First-principles data

HSE06 ΔSCF on r2SCAN+rVV10 geometries gives a C atom (in C12H29HfO4; bonded to H, O and 2 C; C-O 1.43 Å, C-C 1.52 Å; one of 3 alike) of reacted Hf(OiPr)4 (turned into C12H29HfO4 (with H from the slab, on O)) on (101) surface of α-cristobalite SiO$_2$ with a single-silanol density of 4.9 nm⁻² (adsorbed at a surface density of 0.61 × 10¹⁴ per cm²) (remark: not checked against measurements; other products may be lower) a core-level C 1s binding-energy shift (relative to C bonded to H, O and 2 C in gaseous Hf(OiPr)4) of -0.37 eV.